PBE gives CuNdO2 in #141 (constrained to the NaNdO2 lattice) a magnetic moment of 0.73 μB per atom.

PBEsol gives W3CrN4 in #12 (under an applied pressure of 10 GPa) a magnetic moment of 0.00 μB per atom.

PBE gives Hf2CrGa3 in #57 a magnetic moment of 0.00 μB per atom.

PBE gives MnSe in R-3m (-2% biaxial strain in the (0001) plane) a magnetic moment of 0.00 μB per atom.

PBE gives LuVHg in #42 (under biaxial strain of -3% in the (010) plane, other dimensions fixed) a magnetic moment of 0.00 μB per atom.

LAK gives MgCu4Sn-type MgGdNi4 a magnetic moment of 1.29 μB per atom.

PBE predicts that wüstite (FeO) (initially R-3m) has a magnetic moment of 2.00 μB per atom.

revPBE predicts that Mg2Mn3AlTe8 in #166 has a magnetic moment of 0.83 μB per atom.

r2SCAN predicts that K2Mn4Zn2O7 in #136 has a magnetic moment of 0.00 μB per atom.

AM05 predicts that MnFe4Ni11 in #8 has a magnetic moment of 1.31 μB per atom.

PBE gives SrPbRu2O6 in #121 (under biaxial strain of +1% in the (001) plane, other dimensions fixed) a magnetic moment of 0.36 μB per atom.

r2SCAN predicts that TlMnF3 in #221 (constrained to the KMnF3 lattice) has a magnetic moment of 1.00 μB per atom.